Compound & Space group & System & Method & Remark & Energy of substitution [eV] \\
\hline
Y$_{3}$ScIn$_{4}$N$_{8}$ & Cm, No. 8 & Pb atom occupying an In lattice site (site 3 of 4), 1/8 substitution & MACE-MPA-0 (machine-learned potential) & - & 1.42 \\
Hg$_{2}$Zn$_{2}$S$_{3}$Te & Pm, No. 6 & P atom occupying a S lattice site (site 3 of 6), 1/12 substitution & SevenNet-l3i5 (machine-learned potential) & - & 0.76 \\
La$_{3}$Pt$_{9}$AlB$_{2}$ & P$\bar{3}$m1, No. 164 & Sr atom occupying a La lattice site (6-fold site), 1/6 substitution & PBEsol & - & 0.77 \\
NbW$_{3}$S$_{5}$Te$_{3}$ & P3m1, No. 156 & As atom occupying a S lattice site (site 3 of 5), 1/15 substitution & PET-OMat-S (machine-learned potential) & doubtful: it includes the strain energy of another functional's geometry & 1.30 \\
TiCr & P6$_{3}$/mmc, No. 194 & Fe atom occupying a Cr lattice site, 1/18 substitution & r2SCAN+rVV10 & - & -0.70 \\
Al (aluminum) & I4/mmm, No. 139 & substitutional Bi atom, 1/36 substitution & PET-MAD-S 1.6 (machine-learned potential) & - & 1.65 \\
ZrSnS2Te2 & - & P substituting for S (next to 2 Sn and 1 Zr) in a sheet, 1 in 12 & PBEsol & - & 1.66 \\
chalcopyrite ZnGeP2 & I-42d & Ni substituting for Zn, 1 in 8 & SevenNet-0+D3(BJ) (machine-learned potential) & - & 0.15 \\
CdHg4Se3Te2 & C2 & Cl substituting for Se (site 1 of 3), 1 in 9 & HSE06 & doubtful: it includes the strain energy of another functional's geometry & 0.14 \\
alpha-silicon nitride & - & Cd atom occupying a Si lattice site (site 2 of 2), 1/12 substitution & r2SCAN+D3(BJ)-ATM & doubtful: the cell isn't fully relaxed & 8.68 \\
Mo$_{6}$IrCu & Pm$\bar{3}$, No. 200 & Ag atom occupying a Cu lattice site, 1/4 substitution & SevenNet-0 (machine-learned potential) & - & 0.73 \\
H$_{2}$CdO$_{2}$ & Cm, No. 8 & Zn atom occupying a Cd lattice site, 1/6 substitution & HSE06 & - & -0.51 \\
ordered Sr$_{0.5}$Ca$_{0.5}$Bi$_{3}$ & P4/mmm, No. 123 & La atom occupying a Sr lattice site, 1/4 substitution & r2SCAN+rVV10 & doubtful & -0.48 \\
MgAl$_{2}$Se$_{4}$ & I$\bar{4}$2m, No. 121 & P atom occupying a Se lattice site, 1/20 substitution & r2SCAN+D4 & doubtful: it includes the strain energy of another functional's geometry & 2.06 \\
Ru3IrNiAl5 & P4mm & Pt substituting for Ni, 1 in 4 & MACE-MPA-0 (machine-learned potential) & - & -0.80 \\
Ta$_{2}$Sn$_{2}$S$_{7}$Se & P3m1, No. 156 & As atom occupying a S lattice site (site 1 of 7), 1/28 substitution & rVV10 & - & 1.75 \\
CaRh$_{2}$GaSi & I4mm, No. 107 & Al atom occupying a Ga lattice site, 1/5 substitution & BEEF-vdW & - & -0.12 \\
TiCoPtAl & I$\bar{4}$m2, No. 119 & Ta atom occupying a Ti lattice site, 1/8 substitution & PBEsol & - & 1.10 \\
FeSi-type PdAl & - & Zn atom occupying an Al lattice site, 1/16 substitution & r2SCAN+SOC & - & 0.97 \\
rocksalt lead(II) selenide & Fm$\bar{3}$m, No. 225 & vanadium atom occupying a Pb lattice site, 1/16 substitution & PBEsol & - & 1.08 \\
tetragonal barium tungstate & - & Ru atom occupying a W lattice site, 1/8 substitution & BLYP & doubtful: it includes the strain energy of another functional's geometry & 6.21 \\
TaMoN & P4/nmm & Ag substituting for Ta, 1 in 8 & r2SCAN+SOC & - & 4.14 \\
SrPt$_{4}$P$_{6}$ & C2/c, No. 15 & Si atom occupying a P lattice site (site 3 of 3), 1/24 substitution & PET-MAD-S 1.6 (machine-learned potential) & - & 0.65 \\
orthorhombic yttrium orthoaluminate & - & Pb atom occupying an Y lattice site, 1/8 substitution & optB88-vdW & doubtful: it includes the strain energy of another functional's geometry & 7.69 \\
LaTaO$_{4}$ (lanthanum tantalate) & Cmc2$_{1}$, No. 36 & Au atom occupying a Ta lattice site, 1/4 substitution & LDA & doubtful: it includes the strain energy of another functional's geometry & 11.24 \\
atokite (Pd$_{3}$Sn) & - & Pt atom occupying a Pd lattice site, 1/24 substitution & r2SCAN & - & 0.09 \\
HfCrCo & Amm2, No. 38 & Fe atom occupying a Co lattice site (next to 2 Co, 4 Cr and 6 Hf), 1/12 substitution & LDA & doubtful: it includes the strain energy of another functional's geometry & -0.01 \\
Cu3Au-type TaIr$_{3}$ & - & Pt atom occupying an Ir lattice site, 1/24 substitution & r2SCAN & - & 0.07 \\
Pb3O4 & P42/mbc & Nb substituting for Pb (6-fold site), 1 in 12 & r2SCAN+rVV10 & - & -6.02 \\
L12 NbRu$_{3}$ & Pm$\bar{3}$m, No. 221 & Re atom occupying a Nb lattice site, 1/8 substitution & r2SCAN+rVV10 & doubtful & 0.59 \\
HfNb2P & Cmcm & Mo substituting for Hf, 1 in 6 & r2SCAN+SOC & - & 1.53 \\
Na2BeGeSe4 & I-4 & Si substituting for Ge, 1 in 4 & SCAN+rVV10 & doubtful: it includes the strain energy of another functional's geometry & -0.66 \\